Calculated properties

Task: estimate the PBEsol result for Ge$_3$Pb (space group P3m1, no. 156).
Answer: volume 26.4 Å³ per atom

Task: estimate the r²SCAN+SOC result for PbPd$_2$Sc$_2$ (space group P4/mbm, no. 127) (remark: doubtful).
Answer: density of states within about 0.2 eV of the Fermi level 0.481 states/eV per atom